Relaxed structures from a DFT study of interstitial B near the interface of amorphous HfO2 on amorphous In3GaZn2O8

They can include metastable forms and reference structures, such as a clean host or a free molecule. Learned potentials proposed many of the starting structures, and made any amorphous part.

A periodic cell (BGa10Hf40In30O160Zn20, charge +3), relaxed in r2SCAN:
261
Lattice="11 0 0 0 11 0 0 0 26.6804" pbc="T T T"
In 1.688 9.297 0.228
O 4.263 5.672 0.32
Zn 6.95 3.227 0.493
O 5.055 10.975 0.546
Ga 0.793 4.093 0.727
O 3.397 8.217 0.714
O 7.096 5.235 0.787
In 9.663 1.78 0.884
O 10.512 5.452 0.936
O 0.365 7.816 1.142
Zn 4.82 1.78 1.25
O 7.495 9.725 1.487
O 8.803 7.37 1.593
Zn 6.938 7.764 1.687
In 9.633 9.451 1.786
O 0.563 2.6 1.88
In 4.712 9.489 1.944
O 0.682 10.208 1.894
In 1.8 0.947 2.129
O 1.856 4.99 2.061
In 3.612 6.401 2.116
In 8.738 5.32 2.221
Zn 7.186 0.445 2.331
O 6.494 2.388 2.299
Ga 0.633 6.423 2.409
O 9.232 0.481 2.526
O 9.11 3.268 2.458
O 3.503 2.108 2.606
O 5.301 7.603 2.77
O 3.072 10.368 2.99
O 2.047 7.264 3.294
Zn 2.933 3.777 3.397
O 5.755 10.67 3.523
Zn 5.978 3.798 3.552
O 4.486 4.983 3.594
O 10.327 5.925 3.673
In 1.501 9.176 3.72
Zn 8.137 2.38 3.943
In 10.954 3.395 3.864
O 7.424 5.29 3.905
O 10.272 9.104 3.878
Zn 4.184 0.712 3.975
O 0.709 1.277 4.222
In 9.975 0.112 4.566
In 5.674 6.599 4.67
O 7.335 8.012 4.745
In 9.339 7.425 4.778
O 7.996 0.649 4.925
O 1.718 3.911 4.883
O 9.42 3.368 5.256
In 6.65 9.873 5.302
O 6.753 3.078 5.404
O 3.514 1.416 5.556
Ga 7.931 4.61 5.672
O 3.811 6.941 5.698
O 1.833 9.285 5.754
In 1.54 1.294 6.234
In 2.575 5.293 6.233
O 6.343 5.533 6.339
O 4.725 9.741 6.291
O 10.701 0.119 6.531
Ga 3.337 8.502 6.548
O 9.869 8.141 6.611
In 7.572 1.438 6.898
Zn 5.43 3.561 6.902
O 9.037 5.443 6.949
Ga 4.245 0.422 6.968
Zn 0.386 9.252 7.049
O 7.426 10.351 7.175
O 5.562 1.594 7.443
O 3.805 4.3 7.517
O 0.97 5.579 7.455
In 10.546 4.034 7.695
O 2.685 0.335 7.903
O 0.823 2.345 7.921
Ga 9.148 7.065 7.886
O 9.024 2.411 7.962
Zn 6.29 6.085 8.165
O 2.801 8.134 8.268
In 10.26 0.624 8.554
O 7.534 7.511 8.69
O 6.339 4.119 8.751
O 0.479 9.827 8.906
Zn 1.445 6.752 8.993
In 7.013 9.643 9.07
O 10.38 7.018 9.256
Zn 2.102 1.977 9.375
Zn 5.428 1.319 9.475
In 2.617 9.829 9.544
In 4.298 4.48 9.589
O 4.971 10.395 9.553
O 7.309 1.253 9.676
O 9.96 4.282 9.745
O 9.021 10.052 9.706
In 7.971 3.358 9.774
O 5.256 6.443 9.831
O 3.984 2.458 9.879
O 2.63 5.677 10.23
Ga 10.484 8.819 10.26
O 10.398 1.245 10.499
O 1.286 8.029 10.714
O 2.3 0.492 10.754
Ga 9.77 5.934 10.777
In 6.985 7.061 11.031
In 3.746 7.208 11.132
O 6.622 9.087 11.128
In 8.506 0.573 11.249
O 1.63 2.995 11.17
O 7.981 5.265 11.176
O 9.145 7.684 11.318
In 10.588 3.056 11.604
O 3.525 9.181 11.568
Ga 5.144 10.13 11.561
Zn 0.736 0.404 11.831
O 8.487 2.702 11.781
In 3.562 1.932 11.939
O 4.053 4.099 12.07
In 2.019 4.815 12.102
O 10.779 9.719 12.082
O 5.441 0.892 12.202
O 10.845 5.241 12.157
O 5.384 6.787 12.559
In 1.333 8.377 12.797
Zn 8.058 4.229 12.916
O 8.032 10.685 13.018
In 9.118 8.802 13.108
O 10.837 1.527 13.159
O 2.596 6.623 13.18
Ga 4.984 5.113 13.258
O 2.649 1.023 13.605
O 5.203 9.854 13.667
O 6.399 4.109 13.794
O 10.705 7.515 13.869
O 1.237 3.96 13.951
Zn 5.868 8.054 14.039
O 7.718 7.688 14.068
Hf 6.382 0.4 14.22
O 9.203 4.612 14.42
Hf 10.975 5.606 14.38
Zn 3.394 10.379 14.373
Zn 9.815 0.751 14.694
Hf 1.211 2.062 14.694
O 2.239 8.788 14.702
O 4.336 5.306 15.004
O 5.23 1.932 15.087
Hf 3.17 6.997 15.338
O 0.541 0.002 15.403
O 8.123 0.393 15.389
Zn 8.29 6.723 15.576
O 10.452 2.455 15.676
O 4.906 8.002 15.73
Hf 5.85 3.897 15.76
O 1.502 5.944 15.829
O 2.498 2.386 16.242
O 5.878 10.744 16.19
O 10.009 5.954 16.274
O 7.513 2.785 16.36
Hf 9.257 3.876 16.438
O 7.004 5.419 16.408
O 3.177 10.684 16.362
Hf 1.368 9.75 16.665
Hf 4.373 1.22 16.822
O 7.661 7.936 17.073
Hf 7.855 0.903 17.306
O 2.549 7.811 17.317
O 10.851 8.272 17.34
Hf 5.866 8.951 17.285
O 4.702 3.439 17.375
O 0.17 4.126 17.61
Hf 0.644 6.388 17.646
O 9.583 10.667 17.657
Hf 2.035 3.294 17.936
O 5.974 1.282 18.28
O 9.256 2.045 18.293
O 8.657 4.618 18.259
Hf 9.105 8.799 18.325
Hf 7.092 5.989 18.378
O 5.321 7.3 18.419
O 7.304 10.06 18.513
O 1.408 10.602 18.518
O 3.401 1.859 18.689
O 2.233 5.189 18.735
O 4.642 9.793 18.785
O 0.895 2.091 19.081
Hf 3.534 8.064 19.203
Hf 10.534 0.511 19.278
Hf 5.228 2.965 19.41
Hf 10.092 3.647 19.439
O 6.132 4.722 19.493
O 10.701 5.863 19.532
O 8.373 7.163 19.479
O 1.494 7.707 19.765
O 10.164 9.383 19.951
Hf 2.643 0.54 20.081
Hf 6.238 10.967 20.146
O 6.828 2.218 20.457
Hf 1.547 5.76 20.635
O 9.92 1.924 20.732
O 3.713 6.679 20.684
O 4.584 1.05 20.771
O 8.8 4.475 20.828
O 2.989 9.581 20.802
O 0.773 0.107 21.015
O 0.574 3.969 21.008
O 7.993 10.878 21.049
Hf 9.33 6.368 21.14
O 4.331 3.696 21.153
Hf 0.77 9.026 21.235
O 2.361 1.914 21.634
O 5.846 9.584 21.691
Hf 7.417 3.446 21.869
O 0.14 6.961 21.912
Hf 0.417 2.119 22.038
O 7.997 7.662 22.011
Hf 4.404 5.491 22.186
O 6.425 5.184 22.399
O 2.3 5.601 22.527
Hf 8.015 9.613 22.522
Hf 4.119 2.174 22.657
Hf 4.073 9.178 22.671
O 10.117 9.373 22.753
O 2.041 8.526 22.88
O 4.017 0.091 23.185
O 6.165 2.293 23.165
O 8.787 2.711 23.226
O 8.883 5.537 23.17
O 4.973 7.263 23.376
Hf 7.215 6.679 23.646
O 0.604 0.657 23.707
O 4.154 4.104 23.685
O 0.387 3.23 23.779
Hf 1.365 6.847 23.809
O 8.553 10.956 24.176
O 7.267 8.65 24.298
Hf 9.696 4.175 24.495
Hf 7.491 1.708 24.591
O 3.174 1.933 24.581
Hf 10.441 10.227 24.577
O 6.099 0.189 24.907
O 10.873 5.934 24.929
O 3.869 9.207 24.878
O 2.849 6.322 25.013
O 0.558 8.505 25.239
Hf 4.102 0.189 25.286
Hf 1.14 1.889 25.263
O 6.073 5.837 25.309
O 8.016 3.479 25.513
Hf 3.876 4.196 25.648
O 8.291 6.295 25.645
Hf 4.484 7.366 25.655
Hf 7.237 9.891 26.051
O 10.801 0.549 26.154
O 10.59 3.155 26.169
B 7.141 5.749 26.203
O 9.261 9.166 26.192
O 2.133 3.521 26.291
O 5.183 2.854 26.356
Hf 10.089 7.184 26.355
O 2.373 0.337 26.529
O 7.859 1.05 26.632
O 6.021 8.32 26.664

A periodic cell (BGa10Hf40In30O160Zn20, charge +3), relaxed in r2SCAN:
261
Lattice="11 0 0 0 11 0 0 0 26.6804" pbc="T T T"
O 5.92 8.374 0.013
B 5.862 5.481 0.09
In 1.627 9.335 0.234
Zn 7.029 3.018 0.401
O 4.514 5.64 0.429
O 4.913 0.071 0.541
Ga 0.791 4.112 0.72
O 3.33 8.197 0.67
In 9.667 1.774 0.907
O 10.515 5.472 0.922
O 6.766 5.05 1.02
Zn 4.732 1.864 1.236
O 0.266 7.901 1.182
O 7.499 9.742 1.446
O 8.711 7.319 1.54
Zn 6.902 7.836 1.715
In 9.638 9.432 1.747
O 1.905 5.114 1.935
In 4.654 9.551 1.901
O 0.68 10.293 1.898
O 0.54 2.7 1.966
In 3.549 6.539 2.13
In 8.718 5.322 2.161
In 1.723 1.022 2.346
O 6.443 2.371 2.281
Zn 7.188 0.442 2.353
O 9.004 3.275 2.419
Ga 0.595 6.465 2.378
O 9.224 0.462 2.503
O 3.461 2.164 2.636
O 5.252 7.686 2.77
Zn 6.012 4.159 2.897
O 3.046 10.405 3.025
Zn 2.925 3.878 3.346
O 1.969 7.312 3.316
O 4.471 5.088 3.484
O 5.729 10.682 3.491
O 10.297 5.92 3.637
In 1.451 9.223 3.736
In 10.892 3.473 3.908
O 7.404 5.285 3.886
O 10.232 9.13 3.864
Zn 4.21 0.77 3.98
Zn 7.931 2.491 3.966
O 0.655 1.299 4.276
In 9.888 0.153 4.555
In 5.64 6.626 4.663
In 9.295 7.436 4.722
O 7.309 8.047 4.654
O 1.699 4.045 4.791
O 7.914 0.678 4.883
O 9.363 3.37 5.237
In 6.623 9.888 5.285
O 3.465 1.367 5.575
O 6.796 3.068 5.617
Ga 7.873 4.62 5.713
O 3.749 6.949 5.656
O 1.799 9.351 5.773
In 2.545 5.298 6.244
In 1.505 1.13 6.274
O 6.349 5.642 6.328
O 4.713 9.707 6.284
O 10.614 0.065 6.524
Ga 3.298 8.5 6.536
O 9.851 8.047 6.584
In 7.55 1.444 6.914
Zn 5.379 3.506 6.907
Ga 4.227 0.378 6.979
O 8.991 5.355 7.037
Zn 0.316 9.204 7.043
O 7.423 10.343 7.159
O 5.523 1.542 7.475
O 3.809 4.327 7.515
O 0.947 5.527 7.482
In 10.536 3.976 7.724
O 2.676 0.264 7.926
O 0.817 2.279 7.918
Ga 9.131 7.004 7.892
O 9.031 2.369 7.994
Zn 6.261 6.076 8.171
O 2.769 8.1 8.248
In 10.223 0.589 8.566
O 7.53 7.495 8.704
O 6.32 4.109 8.753
O 0.447 9.796 8.891
Zn 1.432 6.721 9.001
In 6.998 9.623 9.057
O 10.37 6.997 9.261
Zn 2.086 1.937 9.382
Zn 5.405 1.283 9.49
In 4.293 4.46 9.597
In 2.585 9.774 9.562
O 4.961 10.354 9.562
O 7.29 1.244 9.68
O 8.999 10.033 9.711
In 7.955 3.349 9.778
O 9.961 4.252 9.77
O 5.248 6.43 9.842
O 3.963 2.437 9.875
O 2.625 5.661 10.238
Ga 10.465 8.797 10.26
O 10.387 1.216 10.511
O 1.291 8.031 10.701
O 2.293 0.457 10.759
Ga 9.77 5.913 10.785
In 6.988 7.051 11.023
O 6.627 9.075 11.135
In 8.483 0.558 11.249
O 1.626 2.968 11.176
O 7.979 5.252 11.178
In 3.751 7.182 11.155
O 9.148 7.665 11.327
In 10.58 3.034 11.606
O 3.521 9.155 11.592
Ga 5.141 10.106 11.566
Zn 0.727 0.388 11.833
O 8.477 2.686 11.787
In 3.558 1.91 11.935
O 4.06 4.083 12.065
In 2.02 4.79 12.103
O 10.778 9.701 12.079
O 5.438 0.874 12.198
O 10.851 5.227 12.162
O 5.397 6.772 12.568
In 1.345 8.374 12.792
Zn 8.066 4.218 12.918
O 8.035 10.672 13.024
In 9.125 8.791 13.114
O 10.85 1.519 13.166
O 2.599 6.61 13.175
Ga 4.992 5.094 13.256
O 2.662 1.012 13.61
O 5.215 9.843 13.674
O 6.409 4.097 13.795
O 10.721 7.51 13.867
O 1.254 3.95 13.958
Zn 5.88 8.042 14.044
O 7.731 7.689 14.09
Hf 6.391 0.392 14.221
O 9.219 4.603 14.416
Hf 10.993 5.603 14.377
Zn 3.408 10.369 14.374
Zn 9.829 0.741 14.691
Hf 1.229 2.053 14.697
O 2.252 8.779 14.7
O 4.344 5.297 15
O 5.244 1.925 15.094
Hf 3.185 6.991 15.335
O 8.136 0.391 15.387
O 0.554 10.99 15.4
Zn 8.305 6.714 15.588
O 10.471 2.439 15.679
O 4.918 7.998 15.737
Hf 5.865 3.899 15.763
O 1.521 5.94 15.826
O 2.521 2.381 16.244
O 5.896 10.739 16.194
O 10.03 5.95 16.264
O 7.531 2.788 16.356
Hf 9.281 3.867 16.424
O 6.996 5.43 16.413
O 3.192 10.679 16.362
Hf 1.382 9.745 16.663
Hf 4.393 1.209 16.828
O 7.684 7.926 17.093
Hf 7.877 0.903 17.302
O 2.555 7.808 17.316
O 10.864 8.267 17.346
Hf 5.888 8.948 17.288
O 4.723 3.442 17.381
O 0.2 4.124 17.6
Hf 0.661 6.384 17.643
O 9.598 10.665 17.66
Hf 2.07 3.296 17.936
O 8.681 4.634 18.227
O 6.007 1.284 18.284
O 9.28 2.051 18.279
Hf 9.125 8.797 18.339
Hf 7.12 5.998 18.388
O 5.334 7.307 18.416
O 7.326 10.063 18.526
O 1.423 10.606 18.513
O 3.429 1.858 18.688
O 2.253 5.193 18.74
O 4.662 9.8 18.778
O 0.928 2.094 19.083
Hf 3.546 8.079 19.19
Hf 10.556 0.515 19.274
Hf 5.272 2.978 19.404
Hf 10.116 3.652 19.42
O 6.133 4.758 19.513
O 10.726 5.865 19.528
O 8.379 7.179 19.52
O 1.511 7.706 19.786
O 10.183 9.39 19.951
Hf 2.642 0.558 20.076
Hf 6.272 10.976 20.152
O 6.857 2.225 20.473
Hf 1.572 5.756 20.638
O 9.929 1.932 20.718
O 8.773 4.471 20.737
O 3.759 6.712 20.669
O 4.602 1.048 20.763
O 2.995 9.597 20.793
O 0.778 0.107 21.015
O 0.569 3.983 21.022
O 4.317 3.7 21.096
O 7.994 10.834 21.103
Hf 9.355 6.333 21.156
Hf 0.769 9.026 21.247
O 2.355 1.922 21.639
O 5.858 9.55 21.691
Hf 7.512 3.429 21.9
O 0.177 6.925 21.945
Hf 0.404 2.127 22.06
Hf 4.491 5.504 22.116
O 8.039 7.556 22.136
O 6.467 5.126 22.508
O 2.385 5.608 22.52
Hf 7.965 9.52 22.545
Hf 4.145 2.179 22.596
Hf 4.061 9.192 22.631
O 10.112 9.336 22.739
O 2.052 8.52 22.877
O 6.196 2.261 23.15
O 8.95 5.37 23.058
O 3.997 0.117 23.159
O 8.862 2.627 23.22
O 4.879 7.258 23.392
O 4.18 4.09 23.586
O 0.592 0.637 23.695
O 0.404 3.22 23.806
Hf 7.342 6.529 23.837
Hf 1.435 6.806 23.803
O 8.526 10.846 24.188
O 7.197 8.558 24.346
Hf 7.537 1.655 24.535
Hf 9.695 4.216 24.549
O 3.222 2.032 24.582
Hf 10.452 10.18 24.552
O 3.86 9.241 24.822
O 6.103 0.17 24.922
O 0.043 5.854 24.93
O 2.903 6.198 25.131
Hf 4.085 0.233 25.247
O 0.572 8.464 25.215
Hf 1.102 1.854 25.27
O 5.96 5.807 25.422
O 8.554 6.201 25.424
O 8.006 3.436 25.454
Hf 3.77 4.128 25.486
Hf 4.47 7.463 25.526
Hf 7.253 9.849 26.015
O 10.732 0.536 26.134
O 10.588 3.134 26.209
O 9.268 9.136 26.165
O 2.299 0.273 26.323
O 2.116 3.455 26.323
Hf 10.077 7.13 26.272
O 5.146 2.989 26.383
O 7.846 1.073 26.622

A periodic cell (BGa10Hf40In30O160Zn20, charge +3), relaxed in r2SCAN:
261
Lattice="11 0 0 0 11 0 0 0 26.6804" pbc="T T T"
B 7.193 6.777 0.018
O 6.344 7.875 0.006
In 1.783 9.255 0.2
O 4.258 5.602 0.288
O 5.143 10.916 0.493
Ga 0.758 4.107 0.727
O 3.55 8.223 0.685
In 9.559 1.86 0.862
O 10.466 5.473 0.912
O 7.061 5.759 0.964
O 0.485 7.779 1.083
Zn 5.169 1.853 1.182
O 7.394 9.735 1.514
O 8.913 7.494 1.744
In 9.717 9.526 1.738
O 0.763 10.197 1.844
O 0.578 2.598 1.865
In 1.872 0.968 2.002
O 1.861 5.013 2.02
In 4.742 9.527 1.996
In 3.663 6.408 2.074
In 8.748 5.337 2.237
O 3.603 2.128 2.444
Ga 0.68 6.448 2.408
Zn 7.149 7.997 2.426
Zn 7.24 0.393 2.532
O 9.267 0.475 2.495
O 9.138 3.293 2.466
O 6.49 2.24 2.607
O 5.255 7.649 2.875
O 3.106 10.438 2.97
Zn 2.951 3.753 3.286
O 2.107 7.305 3.255
Zn 5.981 3.807 3.55
O 4.492 4.982 3.575
O 5.749 10.606 3.618
O 10.384 5.92 3.67
In 1.571 9.224 3.714
Zn 4.253 0.842 3.889
In 10.976 3.367 3.856
O 7.426 5.269 3.922
O 10.364 9.157 3.874
Zn 8.119 2.439 3.968
O 0.738 1.275 4.222
O 7.428 8.074 4.494
In 9.999 0.144 4.56
In 5.61 6.569 4.691
In 9.449 7.465 4.728
O 1.774 3.888 4.812
O 8.009 0.646 4.908
O 9.436 3.378 5.25
In 6.67 9.835 5.358
O 3.55 1.363 5.538
O 6.784 3.124 5.555
Ga 7.946 4.646 5.713
O 3.772 6.891 5.724
O 1.853 9.261 5.766
In 1.57 1.256 6.223
In 2.568 5.226 6.219
O 6.442 5.713 6.346
O 4.764 9.646 6.358
O 10.714 0.102 6.531
O 9.849 8.116 6.607
Ga 3.33 8.452 6.579
Ga 4.259 0.353 6.946
In 7.595 1.432 6.894
Zn 5.417 3.471 6.957
O 9.048 5.389 7.029
Zn 0.378 9.237 7.035
O 7.485 10.327 7.184
O 5.576 1.51 7.45
O 3.837 4.3 7.52
O 0.98 5.54 7.452
In 10.561 3.998 7.715
O 2.703 0.295 7.889
O 0.856 2.324 7.907
Ga 9.141 7.037 7.896
O 9.049 2.376 7.979
Zn 6.269 6.088 8.189
O 2.806 8.1 8.302
In 10.274 0.598 8.557
O 6.34 4.109 8.745
O 7.542 7.509 8.715
O 0.483 9.797 8.899
Zn 1.442 6.725 8.988
In 7.024 9.634 9.085
O 10.388 7.003 9.256
Zn 2.109 1.964 9.374
Zn 5.426 1.287 9.481
In 2.617 9.813 9.547
In 4.299 4.467 9.608
O 4.982 10.365 9.566
O 7.31 1.239 9.681
O 9.031 10.041 9.716
In 7.973 3.345 9.771
O 9.969 4.262 9.761
O 5.252 6.429 9.847
O 3.989 2.442 9.874
O 2.623 5.659 10.233
Ga 10.488 8.801 10.263
O 10.41 1.235 10.496
O 2.299 0.482 10.746
O 1.286 8.013 10.727
Ga 9.769 5.922 10.779
In 6.984 7.054 11.045
In 3.727 7.205 11.127
O 1.635 2.984 11.172
O 7.979 5.255 11.172
O 6.637 9.082 11.151
In 8.518 0.566 11.252
O 9.15 7.671 11.32
In 10.589 3.047 11.603
O 3.522 9.175 11.573
Ga 5.146 10.115 11.57
Zn 0.74 0.395 11.836
O 8.486 2.693 11.779
In 3.557 1.922 11.938
O 4.053 4.092 12.063
In 2.014 4.804 12.109
O 10.774 9.713 12.082
O 5.434 0.886 12.201
O 10.842 5.233 12.162
O 5.369 6.787 12.558
In 1.317 8.366 12.804
Zn 8.052 4.216 12.914
O 8.035 10.689 13.025
In 9.107 8.799 13.104
O 10.825 1.521 13.154
O 2.584 6.615 13.186
Ga 4.977 5.112 13.253
O 2.63 1.014 13.597
O 5.195 9.852 13.668
O 6.391 4.109 13.789
O 10.687 7.507 13.874
O 1.226 3.95 13.953
Zn 5.852 8.05 14.041
O 7.703 7.683 14.058
Hf 6.368 0.405 14.216
O 9.191 4.603 14.421
Hf 10.96 5.596 14.379
Zn 3.382 10.373 14.367
Zn 9.791 0.751 14.682
Hf 1.192 2.052 14.694
O 2.224 8.784 14.7
O 4.323 5.304 14.997
O 5.213 1.935 15.079
Hf 3.152 6.99 15.336
O 8.102 0.403 15.389
O 0.515 10.996 15.393
Zn 8.274 6.727 15.571
O 10.434 2.455 15.673
O 4.884 8.003 15.728
Hf 5.835 3.9 15.755
O 1.482 5.94 15.829
O 2.475 2.386 16.24
O 5.857 10.75 16.184
O 9.985 5.953 16.273
O 3.153 10.69 16.35
O 7.494 2.791 16.361
Hf 9.24 3.874 16.446
O 6.987 5.425 16.401
Hf 1.347 9.749 16.657
Hf 4.354 1.222 16.816
O 7.642 7.941 17.072
Hf 7.837 0.911 17.304
O 2.52 7.819 17.311
O 10.823 8.277 17.338
Hf 5.842 8.962 17.281
O 4.676 3.44 17.357
O 0.14 4.127 17.614
Hf 0.608 6.387 17.64
O 9.56 10.676 17.652
Hf 2.015 3.299 17.931
O 5.963 1.29 18.274
O 9.24 2.059 18.285
O 8.63 4.628 18.27
Hf 9.083 8.809 18.325
Hf 7.071 6.01 18.366
O 5.297 7.319 18.413
O 7.284 10.067 18.513
O 1.387 10.606 18.507
O 3.386 1.863 18.679
O 2.193 5.199 18.715
O 4.607 9.811 18.762
O 0.883 2.095 19.078
Hf 3.497 8.078 19.185
Hf 10.516 0.525 19.266
Hf 5.218 2.98 19.39
Hf 10.065 3.665 19.449
O 6.094 4.745 19.456
O 10.665 5.877 19.536
O 8.341 7.183 19.493
O 1.455 7.726 19.77
O 10.131 9.405 19.95
Hf 2.628 0.542 20.064
Hf 6.225 10.978 20.143
O 6.81 2.246 20.463
Hf 1.514 5.774 20.618
O 3.667 6.652 20.619
O 9.9 1.933 20.724
O 4.569 1.05 20.764
O 2.965 9.583 20.788
O 8.797 4.491 20.868
O 0.753 0.116 21.004
O 0.564 3.972 21.002
O 4.299 3.692 21.101
O 7.959 10.893 21.075
Hf 9.271 6.394 21.161
Hf 0.729 9.047 21.235
O 2.345 1.909 21.623
O 5.81 9.597 21.664
Hf 7.399 3.451 21.893
O 0.09 6.973 21.922
Hf 0.405 2.12 22.025
Hf 4.395 5.502 22.122
O 7.955 7.67 22.055
O 6.406 5.209 22.331
O 2.276 5.661 22.505
Hf 4.105 2.179 22.626
Hf 4.053 9.189 22.646
Hf 7.967 9.621 22.55
O 10.088 9.385 22.765
O 2.007 8.563 22.881
O 3.981 0.104 23.19
O 6.147 2.347 23.199
O 8.788 2.697 23.239
O 8.801 5.545 23.257
O 4.892 7.306 23.271
O 4.033 4.091 23.571
O 0.6 0.668 23.699
Hf 7.132 6.675 23.709
O 0.409 3.236 23.766
Hf 1.325 6.881 23.771
O 8.532 10.961 24.186
O 7.135 8.712 24.304
Hf 9.716 4.167 24.467
Hf 7.481 1.742 24.641
O 3.203 1.973 24.613
Hf 10.427 10.26 24.585
O 6.097 0.23 24.881
O 10.835 5.962 24.909
O 3.939 9.19 24.885
O 5.812 5.739 25.045
O 2.806 6.322 25.014
O 0.557 8.528 25.232
Hf 4.116 0.187 25.265
Hf 1.127 1.896 25.261
O 8.057 3.531 25.527
Hf 3.791 4.174 25.532
Hf 4.468 7.274 25.58
O 8.201 6.637 25.738
Hf 7.247 9.958 26.076
O 10.797 0.591 26.156
O 10.573 3.168 26.156
O 9.272 9.228 26.229
O 5.242 2.954 26.28
O 2.082 3.536 26.272
Hf 10.133 7.217 26.347
Zn 6.559 4.375 26.367
O 2.396 0.315 26.501
O 7.902 0.941 26.574
